Calculated properties

Task: estimate the GGA-PBEsol result for the anatase polymorph of TiO2 with substitution of 1 Ti by Bi and 1 O by F in every 16 formula units (zero-stress geometry in Pm, lowest-energy atomic arrangement found, directions of the perfect anatase cell, taking a ≤ b) (remark: the same calculation in PBEsol on the r2SCAN+rVV10 structure missed its lab check; functionals give different space groups).
Answer: optical dielectric constant along the a axis 6.68, electronic dielectric constant ε∞ along b 6.38 and high-frequency dielectric constant along c 6.12